Simulation summary

Al2BP3 [I-4m2], +4.5% shear strain between [110] and [001] | MACE-MPA-0+D3(BJ) (machine-learned potential) | energy relative to the unstrained structure 6.295 meV atom⁻¹ | shear stress component 2.647 GPa
BaZnO2 [Cmcm], +1% biaxial strain in the (010) plane | PBEsol+D3(BJ) | energy relative to the unstrained structure 1.701 meV atom⁻¹ | ⟨σ∥⟩ (tension positive) 1.753 GPa